Formula & Symmetry & Case & Theory & Remark & Result \\
\hline
orthorhombic Cu$_3$Ag$_5$ & Pmm2 & Au incorporated on the Ag sublattice (next to 7 Ag and 6 Cu), substituted fraction x = 1/20 & DFT (LDA) & - & density of states within about 0.4 eV of the Fermi level 0.276 states/eV per atom \\
hexagonal Al$_6$CoGe$_2$ (10$\bar{1}$0) & P$\bar{6}$2m & 17.2 Å slab & hybrid DFT (HSE06) & - & calculated band gap 0.00 eV \\
Hf2GaN & P63/mmc & - & hybrid DFT (HSE06) & - & calculated band gap 0.00 eV \\
tetragonal In$_8$Ag (101) & I4/mmm & 8.2 Å slab & r2SCAN+SOC & doubtful: the cells may differ in a second way, such as a distortion that only some of them made, so their differences needn't come from the stated change & work function 3.85 eV \\